Task: estimate the r2SCAN meta-GGA result for CoRhTaZn in I-4m2 (10 GPa).
Answer: a-axis lattice constant 3.958 Å, unit-cell parameter c 6.665 Å, density 12.98 g/cc, average nearest-neighbour interatomic distance 2.587 Å, minimum distance from Rh to its nearest neighbors 2.587 Å and distance from rhodium to the furthest atom in its first coordination sphere 2.799 Å

Q: What does TPSS give for BaSI in Immm?
A: The theoretical minimum direct band gap is 2.551 eV.

Q: What does SevenNet-0 (machine-learned potential) give for Al8As3P4Sb in P3m1 (under uniaxial strain of -2.25% in the [11-20] direction)?
A: The strain-induced change in total energy is 3.130 meV per atom and the uniaxial normal stress (compression negative) is -1.924 GPa.

Q: What does r2SCAN meta-GGA give for As6Hf2HgLa2Zn in Pm?
A: The DOS near EF (about ±0.4 eV) is 0.127 states/eV per atom and the highest Γ-point phonon frequency of the simulation cell is 228.3 cm^-1.

Q: What does DFT (PBEsol) give for CoFe2Ir6 in P-31m (+3% isotropic strain within the (0001) plane)?
A: The lowest zone-centre optic mode frequency (negative when imaginary) is 79.39 cm^-1.

Q: What does r2SCAN meta-GGA give for MoN3Ta2 in R32?
A: The DOS near EF (about ±0.2 eV) is 0.380 states/eV per atom.

Task: estimate the PET-MAD-S 1.6 (machine-learned potential) result for In6MgZr in P4/mmm.
Answer: formation enthalpy -0.2 eV/atom

Task: estimate the DFT (PBEsol) result for Sr5MgO6 in C2/m.
Answer: volume per atom 16 A^3/atom

Q: What does HSE06 hybrid DFT give for Al5Ga in Cmmm (remark: doubtful: it includes the strain energy of another functional's geometry)?
A: The formation enthalpy is 0.0 eV/atom.

Task: estimate the HSE06 hybrid DFT result for Be2Zn3S4Te in R3m.
Answer: theoretical minimum direct band gap 2.383 eV

Q: What does WC give for LaPdSi2Zn in I-4m2?
A: The DOS near EF (about ±0.2 eV) is 0.247 states/eV per atom.

Task: estimate the HSEsol result for Hf2ZrTe4SSe in Cm.
Answer: theoretical band gap 0.0 eV

Q: What does BEEF-vdW give for La2PtCu3 in Pmm2?
A: The volume per atom is 22 A^3/atom.

Task: estimate the HSE06 hybrid DFT result for AlCuRh2 in P4/mmm.
Answer: volume per atom 13 A^3/atom

Task: estimate the HSE06 hybrid DFT result for Cu3Ru in P-6m2 (remark: without LO-TO splitting).
Answer: highest phonon wavenumber at q = 0 (without LO–TO splitting) 231 cm^-1

Q: What does DD-RSH-CAM give for ordered RbCl0.25Br0.75 in Pm-3m (under uniaxial strain of +2.4% in the [110] direction)?
A: The theoretical band gap is 7.8 eV.